We ran PBEsol on AgAs2 (silver arsenide) [Pa-3] (remark: doubtful: it includes the strain energy of another functional's geometry) and found that its ΔEf is 0.19 eV per atom. When Li2TaSbO6 [R3] is calculated with MACE-MPA-0 (machine-learned potential), the compression modulus is 123 GPa. When ordered Mg0.25Zn0.75O [Cm] (-3% isotropic strain within the (100) plane) is calculated with rigid-ion Morse (force field), the E_strained − E_unstrained is 12.84 meV atom⁻¹ and the mean biaxial stress (tension positive) is -6.146 GPa. We ran PBE on HfTiN [Pmn21] and found that its volume per atom is 14.0 Å³/atom.